r2SCAN gives hydrogen interstitial defect in amorphous In-Ga-Sn oxide of metal composition In:Ga:Sn = 1:1:1 (remark: a learned potential made the glass; not checked against measurements; the RPA puts such levels lower in energy) a standard deviation over sites of the transition level (+1/-1, counting only the hydride at -1) of 0.18 eV.

DD-PBE0 gives V_O defect in amorphous In-Sb oxide, In/Sb = 5/1 (remark: a learned potential made the glass; not checked against measurements; some of its traps are shallow in r2SCAN, and may ionise in a larger cell; leaves out sites that trap nothing; at some sites another trap is over 1 eV lower) a standard deviation over sites of the transition level (+2/0) of 0.36 eV, a standard deviation over sites of the transition level (+2/0, after any downhill hop at each charge) of 0.35 eV and a standard deviation over sites of the transition level (+2/0, with both charges kept at one site) of 0.24 eV.